Calculated properties

Cr$_{3}$IrN(110) slab (space group Pm$\bar{3}$m, No. 221), terminated by half a plane of Cr over CrIrN by r2SCAN => specific surface energy 2.5 J/m^2
zinc-blende GaAs (space group F-43m), B on Ga's site next to Zn on Ga's site by HSE06 (remark: shallow levels aren't counted) => charge state stable across the entire band gap -1 e
CaMg2As2 (space group P-3m1), (0001) surface, ending in Mg over As, from the bulk band edges by r2SCAN => electron affinity 2.1 eV
ErCoC$_{2}$(100) slab (space group Amm2, No. 38), terminated by half a plane of Er over CoC$_{2}$ by r2SCAN => shift of the outer Er atoms toward the vacuum, relative to the slab midplane -0.32 angstrom
TiCrP(10$\bar{1}$0) slab (space group P$\bar{6}$2m, No. 189), terminated by Ti over P by r2SCAN => shift of the outer Ti atoms toward the vacuum, relative to the slab midplane -0.14 angstrom
BaAl$_{4}$S$_{7}$(110) slab (space group Pmn2$_{1}$, No. 31), terminated by Al over S by r2SCAN => specific surface energy 0.6 J/m^2
Y$_{3}$Ag$_{2}$Al$_{7}$ (space group R$\bar{3}$m, No. 166), neutral V$_\text{Y}$, site 6c at 0 0 0.14, Y-rich by r2SCAN => formation energy before geometry optimization 3.22 eV, change in total magnetization 0.0 μB
Na6CdCl8 (space group Fm-3m), Ag on Cd's site, in the growth that favours it most by r2SCAN with HSE06 band edges (remark: further charges may be stable) => formation energy with the Fermi level at midgap 0.50 eV
HgGa$_{4}$P$_{4}$Se(11$\bar{2}$0) slab (space group R3m, No. 160), terminated by HgGa$_{4}$P$_{4}$Se over HgGa$_{4}$P$_{4}$Se by r2SCAN => specific surface energy 0.7 J/m^2
ordered ZnTe$_{0.5}$Se$_{0.5}$ (space group I$\bar{4}$2d, No. 122), V$_\text{Zn}$, in the growth that favours it most by r2SCAN+rVV10 with HSE06 band edges (remark: further charges may be stable) => ΔE$_{f}$(q = -1) with the Fermi energy at the VBM 2.25 eV, ΔE$_{f}$(q = -2) with the Fermi energy at the VBM 3.08 eV
monoclinic ZrO$_{2}$ (space group P2$_{1}$/c, No. 14), H$_\text{i}$–N$_\text{O}$ complex by PBE0 => (+2/0) transition level above the valence band 2.12 eV, (0/−2) transition level above the valence band 4.86 eV
Cu$_{2}$InAlTe$_{4}$(001) slab (space group I$\bar{4}$2m, No. 121), terminated by half a plane of Cu over 2 Te, from the bulk band edges by r2SCAN+rVV10 => ionization energy 4.6 eV
CaCuSF (space group P4/nmm, No. 129), S$_\text{F}$ by r2SCAN with HSE06 band edges (remark: further charges may be stable) => unpaired-electron count n$_{unp}$ at a net charge of 0 1, unpaired-electron count n$_{unp}$ at a net charge of -1 0.00
MgH$_{2}$Se$_{2}$O$_{8}$(001) slab (space group P2$_{1}$/c, No. 14), terminated by O over H, O (out of SeO), Se (out of SeO), O and O, from the bulk band edges by HSE06 => ionization energy 9.6 eV
ordered In<sub>0.25</sub>Al<sub>0.75</sub>N (space group Cm, #8), Er replacing In, in equilibrium with the phases into which the crystal would decompose by r2SCAN with HSE06 band edges => ΔE$_{f}$(q = +1) with the Fermi energy at the VBM 1.13 eV, ΔE$_{f}$(q = 0) with the Fermi energy at the VBM 1.24 eV
Hg$_{2}$ZnTe$_{3}$(101) slab (space group Cc, No. 9), terminated by Te over Hg$_{2}$ZnTe, from the bulk band edges by r2SCAN+rVV10 => electron affinity 4.9 eV